Calculated properties

compound, space group, functional, result, measured
CaBa2Li2, I4/mmm, r²SCAN, density 2.50 g/cm³; cohesive energy 1.78 eV/atom; states at Fermi level 0.82 per eV per atom, -
RhSrGe, Pnma, r²SCAN, density 7.02 g/cm³; cohesive energy 4.35 eV/atom; states at Fermi level 0.54 per eV per atom, -
KBrO3, R3m, r2SCAN+rVV10, density 3.42 g/cm³; energy above competing phases 112 meV/atom; cohesive energy 2.91 eV/atom, density = 3270 kg/m³ (291 K)
K2CoVO4(OH), Ama2, r2SCAN+U, density 2.67 g/cm³; energy above competing phases 29 meV/atom, -
NbEuNaRbO5, P4/nmm, r²SCAN, density 5.33 g/cm³; energy above competing phases -36 meV/atom; cohesive energy 5.49 eV/atom, -
Mn13Lu2O16, C2/m, r2SCAN+U, density 6.12 g/cm³; energy above competing phases 45 meV/atom, -
BeCs4P2, C2/m, r2SCAN+rVV10, density 3.99 g/cm³; energy above competing phases 41 meV/atom; cohesive energy 2.50 eV/atom, -
Mn2MgS3, P6_3/mcm, r²SCAN, density 3.67 g/cm³; energy above competing phases 46 meV/atom; cohesive energy 4.10 eV/atom, -